Computed values

Task: estimate the DFT (PBEsol) result for Ag<sub>2</sub>Sn<sub>2</sub>SiGeSe<sub>8</sub> (C2) (remark: doubtful: the cell and its end members may not have kept one structure).
Answer: AgSnSiSe<sub>4</sub>–AgSnGeSe<sub>4</sub> mixing energy (I-4 endmembers as reference) 0.138 meV/atom